DFT results

DFT (PBE) gives a (001)-oriented Sn4Ge3 surface in C2/m, No. 12 (thickness t = 6.2 Å) an avg. NN distance rNN of 2.853 Å, a distance between the top and bottom atomic planes of the slab of 3.785 Å and a smallest interatomic separation of 2.817 Å. DFT (PBE) gives a (001)-oriented rutile vanadium dioxide surface (thickness t = 4.3 Å) an electron work function of 4.93 eV. As measured, VO2 (P21/c) has a work function of 4.81 eV. rev-vdW-DF2 predicts that a two-dimensional (2D) nanosheet of CdSnCl4 in C2/m, No. 12 (2L) has a VBM depth below vacuum of 6.95 eV. r2SCAN meta-GGA predicts that a (11-20) film of Bi (about 14 Å thick, with Sn for the outermost Bi) has a calculated band gap Eg of 0.00 eV. DFT (PBEsol) predicts that Sc substituting for Al in B2 AlRu in Pm-3m (3.7% Sc) has a cell length a of 2.984 Å, an average distance from the dopant site to its 8 nearest neighbors of 2.657 Å and a change in average atomic volume of 0.749 %. DFT (PBEsol) predicts that a neutral Hg vacancy in MgHgZnTe3 in P3m1, No. 156 (24-atom supercell) (remark: doubtful: the moment doesn't fit the electron count, so bands are partly filled on this k-mesh) has a total spin moment ms of the cell of 0.752 Bohr magnetons and a largest single-site spin moment (m_max) of 0.077 Bohr magnetons. DFT (PBEsol) predicts that Sr2HfSiO6 in Fm-3m, No. 225 has a formation enthalpy of -3.21 eV/atom. revPBE gives Cd2YBiO4Br2 in Pm a V/N of 23.4 A^3/atom.